## RuBiAsO (P4/nmm)
r²SCAN results
As 4s orbital occupancy per atom: 1.6
DOS-weighted average of E − EF over occupied As 4s states: -11.49 eV
As 4p orbital occupancy per atom: 3.4
DOS-weighted average of E − EF over occupied As 4p states: -3.79 eV
O 2p orbital occupancy per atom: 4.8
DOS-weighted average of E − EF over occupied O 2p states: -4.74 eV

## Ag2GaAlTe4 (I-4)
r2SCAN+rVV10 results
Ag 4d orbital occupancy per atom: 9.9
VBM-referenced center of mass of the occupied Ag 4d partial DOS: -3.84 eV
Ga 4s orbital occupancy per atom: 1.2
VBM-referenced center of mass of the occupied Ga 4s partial DOS: -7.27 eV
Ga 4p orbital occupancy per atom: 1.9
Al 3p orbital occupancy per atom: 1.8